Computed values

[PBEsol] amorphous Ti60N15O25 (a-Ti60N15O25), structure obtained by quenching the liquid (remark: a learned potential made the glass): ρ = 4.79 g cm⁻³
[r2SCAN molecular dynamics] Si(111), with one H on each top Si atom, then modified (added HCl: 3.5 per nm²), recoil ejection of SiH3 from the surface, kick along the outward normal to the group SiH3 as a whole, which has 1 Si-Si bond to the surface and whose Si lies 0.89 Å below the highest atom, 1.15 nm² cell at 0 K, one trajectory after a recoil of 3.985 eV: force on the SiH3 group directed back towards the surface at 10.48 fs = 2.06 eV/Å, force on the SiH3 group directed back towards the surface at 23.16 fs = 2.02 eV/Å, force on the SiH3 group directed back towards the surface at 38.56 fs = 1.69 eV/Å, force on the SiH3 group directed back towards the surface at 60.56 fs = 0.96 eV/Å, force on the SiH3 group directed back towards the surface at 91.36 fs = 0.41 eV/Å
[r2SCAN with a full core hole] amorphous In-Ga-O with In:Ga = 1:5, O atom (of a hydroxyl; neighbours Ga at 1.90 Å (which has 4 O), In at 2.27 Å (6 O), In at 2.35 Å (6 O); H at 0.972 Å; 0.97 Å from the defect) at interstitial H (charge +1; as a hydroxyl; nearest metals Ga at 2.3 Å, In at 2.6 Å, Ga at 2.7 Å, In at 2.9 Å and In at 2.9 Å), smeared by 1 eV, energy axis anchored to the peak position measured for ZnO (remark: not checked against measurements; a learned potential made the glass): O K-edge XAS peak cross-section (1st of 4 peaks) = 1.35 Mb, O K-edge XANES peak height (absolute cross section, 2nd of 4 peaks) = 0.89 Mb, O K-edge XANES intensity at the top of peak 3 of 4 (as a cross section) = 0.82 Mb, absolute height of the 4th of 4 oxygen K-edge XAS peaks = 0.44 Mb
[CCSD(T)//PBE0-D3(BJ)] the gas-phase reaction HfCl3(O2CH) → HfCl3 + O2CH (remark: not checked against measurements; a large T1 diagnostic; the program warned about an electronic state): BDE_298 = 551.8 kJ/mol
[r2SCAN] amorphous In-Zn oxide (In:Zn = 1:5), Zn atom (bonded to 4 O; to 5 O without the defect; 2.31 Å from the defect) at an O vacancy (charge 0; the missing O was bonded to 2 In and 2 Zn; nearest metals Zn at 1.7 Å, In at 1.9 Å, In at 2.3 Å, Zn at 2.3 Å and Zn at 2.9 Å) (remark: not checked against measurements; a learned potential made the glass; it may ionize in a larger cell; with the core hole its sign may differ): initial-state contribution to the Zn 1s binding energy shift from the average over Zn atoms in the defect-free film = 0.06 eV, ΔEB(Zn 1s, initial state) with respect to the same site in the defect-free cell = 0.49 eV
[HSE06 on r2SCAN geometries] amorphous In-Ga-O with In:Ga = 2:1, O atom (bonded to 2 In and 1 Ga at 1.91 to 2.12 Å), defect-free, melt-quenched sample 5 (remark: such values missed their lab check; a learned potential made the glass): C_Q (e²qQ/h) of ¹⁷O = 3.24 MHz
[PBEsol] Nb3 cluster on Ta(110), most stable configuration found, no reaction with the surface (remark: the same calculation in r2SCAN+rVV10 missed its lab check): energy gain per atom on clustering of isolated adatoms (positive if clustering is favorable) = 0.57 eV, energy required to detach a single atom from the cluster onto the bare surface as an isolated adatom = 0.91 eV, formation energy per atom relative to the bulk metal = 0.63 eV
[transition-state theory on r2SCAN+rVV10] a single Cu adatom at a B step (with a triangular microfacet) of Re(0001) (remark: this method missed its lab check on barriers): terrace site-to-site jump frequency per path at 25 °C = 4.2e+09 s⁻¹, terrace site-to-site jump frequency per path at 100 °C = 1.5e+10 s⁻¹, terrace site-to-site jump frequency per path at 250 °C = 6.3e+10 s⁻¹
[DD-r2SCAN] wurtzite gallium nitride (P6_3mc), Os_{Ga} defect, ground-state structure at each charge state q (remark: not checked against measurements): relaxation volume in charge state 0 = 4.1 Å^3, formation energy sensitivity to equibiaxial tensile strain in the (001) plane for the defect with charge 0, ∂E_form/∂ε = -141 meV/%, dE_f/dε for uniaxial stress ∥ [100] (ε > 0 in tension, q = 0, min. over orientations) = -67 meV/%, strain derivative of the defect formation energy for uniaxial stress along [100] (tensile strain positive), charge state 0, maximum over defect orientations = -9 meV/%
[transition-state theory on rev-vdW-DF2//r2SCAN+rVV10] Ge(001)-(2×1):Cl surface, apart from the reacting sites, reaction Ge2H6(g) → Ge2H5* + H* (dissociative adsorption) at the two atoms of one dimer (bare Ge and bare Ge), 2.56 nm² surface cell (remark: r2SCAN+rVV10 missed its lab check on barriers): log₁₀ of the rate of crossing the barrier from the gas, per free site, in s⁻¹, at p = 1 Torr and T = 300 °C = 2.4, log₁₀ of the rate of crossing the barrier from the gas, per free site, in s⁻¹, at p = 1 Torr and T = 400 °C = 2.3, log₁₀ of the rate of crossing the barrier from the gas, per free site, in s⁻¹, at p = 1 Torr and T = 500 °C = 2.3, log10 k (s⁻¹) for barrier crossing from the adsorbed state, 300 °C = 7.1, log10 k (s⁻¹) for barrier crossing from the adsorbed state, 400 °C = 7.9, log10 k (s⁻¹) for barrier crossing from the adsorbed state, 500 °C = 8.5
[r2SCAN] CuAl2 (I4/mcm), free-standing 1.48 nm diameter [110] nanowire, 102 atoms per repeat, as Al68Cu34, 300 K, current along the wire (remark: not checked against measurements): ballistic conductance for a Fermi level shift of +0.2 eV = 11.8 G₀
[PBEsol on rescaled r2SCAN geometries] tungsten (Pm-3n), vacancy-trapped bromine, energetically preferred site on the W sublattice (remark: not checked against measurements): base-10 logarithm of the number of vacancies per host atom needed to bind half of the bromine atoms at 100 °C = -107.4, base-10 logarithm of the number of vacancies per host atom needed to bind half of the bromine atoms at 400 °C = -59.9, base-10 logarithm of the number of vacancies per host atom needed to bind half of the bromine atoms at 800 °C = -37.8
[r2SCAN+rVV10//rev-vdW-DF2] Rh(CH2CHCH2)(CO)2 on MnP-type RhSi(011) (axes b < a < c), Si termination, precovered with 7.6 I per nm², surface cell area 1.58 nm² (remark: a rough estimate, and no saddle; the path's top lies elsewhere): energy barrier for the molecule to penetrate the adlayer, relative to the gas phase = 1.20 eV
[r2SCAN+rVV10] short-circuited Mo(110)/ZrO2(001)/Mo(110) capacitor with a polar Pca2_1 film, 8 cation planes thick, bcc Mo strained to fit the film, abrupt single-domain model, polarization counted from cubic fluorite, with 1/2 O removed and 1/2 F added for each outermost cation at its top interface, polarized away from the top interface, at the interface that the polarization points away from (remark: not checked against measurements): surface density of contacts between the film's O and the electrode's Mo = 8.8 per nm², closest O(film)···Mo(electrode) contact = 2.11 Å, ⟨d⟩ of O(film)–Mo(electrode) contacts = 2.17 Å, surface density of contacts between the film's F and the electrode's Mo = 6.3 per nm², closest F(film)···Mo(electrode) contact = 2.17 Å, ⟨d⟩ of F(film)–Mo(electrode) contacts = 2.27 Å
[PBEsol at r2SCAN's lattice] cubic BAs (F-43m), As on B's site next to interstitial H, charge -1, C3v symmetry: length of the H–As bond at the defect center in a supercell of 64 lattice sites with single-k-point sampling = 1.632 Å
[transition-state theory on r2SCAN+rVV10] NH2/NH-terminated β-Si3N4(0001) (6.0 and 6.0 nm⁻², respectively), reaction N-H* + BMe3 → N-BMe2* + CH4 (first ligand exchange), 1.50 nm² supercell (remark: this method missed its lab check on barriers): base-10 logarithm of the forward reaction rate (s⁻¹ per vacant site) for the gaseous reactant at 1 Torr and 100 °C = -9.6, base-10 logarithm of the forward reaction rate (s⁻¹ per vacant site) for the gaseous reactant at 1 Torr and 200 °C = -7.7, base-10 logarithm of the forward reaction rate (s⁻¹ per vacant site) for the gaseous reactant at 1 Torr and 300 °C = -6.5, base-10 logarithm of the forward reaction rate (s⁻¹ per vacant site) for the gaseous reactant at 1 Torr and 400 °C = -5.6, log10 k for the surface reaction of the adsorbed reactant (k in s⁻¹, 100 °C) = -5.8, log10 k for the surface reaction of the adsorbed reactant (k in s⁻¹, 200 °C) = -1.7
[r2SCAN] wurtzite ZnS with 33.3% Cd on the cation sublattice, cell and ions relaxed to zero stress, one Zn32Cd16S48 SQS cell, single ferroelectric domain (remark: not checked against measurements): stiffness coefficient C11 = 109 GPa, stiffness coefficient C12 = 56 GPa, stiffness coefficient C13 = 46 GPa, stiffness coefficient C33 = 126 GPa, stiffness coefficient C44 = 23 GPa
[binary-encounter-Bethe (BEB) theory on G0W0 levels//ωB97X-D3(BJ)] gaseous BeBr, name: beryllium monobromide (remark: not checked against measurements): electron impact energy at maximum σ_ion = 56 eV
[r2SCAN+rVV10] amorphous HfO2 with a surface OH density of 6.7 nm⁻², band of the antisymmetric Hf-O stretch of OH bonded to two Hf (one mode per cell) at the reacting site before the step O-H* + O-HfCl3* → (O)2HfCl2* + HCl (earlier: HfCl4 binds at O-H and loses Cl as HCl), cell area 1.2 nm² (remark: not checked against measurements; one small patch, and a learned potential made the glass): per-cell infrared absorption intensity for light polarized normal to the surface = 36 km/mol
[r2SCAN ΔSCF on r2SCAN+rVV10 geometries] clean α-Al2O3(0001) surface, Si atom (in Cl3Si; bonded to 3 Cl) of the adsorbed product of the step SiCl3* → SiCl2* + Cl* (earlier: Si2Cl6 dissociates at its bond to SiCl3; SiCl3 = trichlorosilyl), 0.73 nm⁻² coverage (remark: not checked against measurements; the product may have lower forms): Si 2p3/2 core-level shift with respect to Si bound to 3 Cl and another Si in gaseous Si2Cl6 = -2.04 eV, ΔBE_initial-state(Si 2p3/2) vs. Si bonded to 3 Cl and Si in Si2Cl6(g) = -1.51 eV, final-state contribution to the Si 2p3/2 core-level shift relative to Si bonded to 3 Cl and Si in gas-phase Si2Cl6 = -0.53 eV
[r2SCAN] cubic yttria, Hf_{Y} defect, Y site with O coordination number 6 and average bond distance 2.28 Å, supercell moment 0 μB for charge +1, 1 μB for charge 0, metastable atomic arrangement for charge +1 (remark: such values missed their lab check): E(q = +1, Req of q = 0) − E(q = +1, Req of q = +1) = 1.26 eV, Huang–Rhys factor on the q = +1 potential energy surface, starting from the q = 0 structure = 34, effective harmonic phonon energy of the q = +1 potential energy curve in the +1/0 configuration coordinate diagram = 32 meV, effective harmonic phonon energy of the q = 0 potential energy curve in the +1/0 configuration coordinate diagram = 31 meV
[binary-encounter-Bethe (BEB) theory on G0W0 levels//ωB97X-D3(BJ)] gaseous Rh(allyl)(CO)3, name: (allyl)tricarbonylrhodium (remark: not checked against measurements): 50 eV total electron ionisation (EI) cross-section = 21.5 Å², 70 eV total electron ionisation (EI) cross-section = 23.2 Å², 100 eV total electron ionisation (EI) cross-section = 23.1 Å², 200 eV total electron ionisation (EI) cross-section = 19.1 Å², 500 eV total electron ionisation (EI) cross-section = 11.6 Å², 1000 eV total electron ionisation (EI) cross-section = 7.12 Å²
[r2SCAN+rVV10] bilayer of GaSe-type Ga2SeTe (Se-Ga-Ga-Te from the bottom) on ZrSe2 in AbC BaaB stacking, stacking order: bottom → top, anions: uppercase, in-plane lattices: strained to match (remark: not checked against measurements): VBM at Γ relative to the vacuum level above = -5.114 eV, wavefunction weight on layer 1 from the bottom at the valence band edge Ev = 0.00 %, wavefunction weight on layer 2 from the bottom at the valence band edge Ev = 100 %, conduction band minimum at M relative to the top vacuum level = -4.809 eV, layer-resolved CBM weight (layer 1, numbered bottom to top) = 99 %, layer-resolved CBM weight (layer 2, numbered bottom to top) = 1 %
[PBEsol] nickel (Fm-3m), under uniaxial tension along [100], all other stress components relaxed: E (small strain) = 187 GPa